Simulation summary

According to r2SCAN, a neutral native Te interstitial in trigonal Cd4Hg2Se3Te3 (No. 156) (36 atoms/cell) has a computed widest gap in the density of states around EF of 0.384 eV and a computed energy separation between the highest filled and lowest empty states of 0.384 eV.
According to HSE06, Bi incorporated on the Te sublattice (site 3 of 4) in triclinic Mg3Cd3S2Te4 (No. 1) (1 in every 12 substituted) has a computed widest gap in the density of states around EF of 1.161 eV and a computed energy separation between the highest filled and lowest empty states of 0.000 eV.
According to HSE06, Sb incorporated on the Ge sublattice in antiperovskite Sr3GeO (No. 62) (Sb doping level: 25%) has a computed widest gap in the density of states around EF of 0.463 eV and a computed energy separation between the highest filled and lowest empty states of 0.000 eV.
At the HISS level, a two-dimensional structure of ScAgP2Se6 shows a computed widest gap in the density of states around EF of 3.133 eV and a computed energy separation between the highest filled and lowest empty states of 3.133 eV.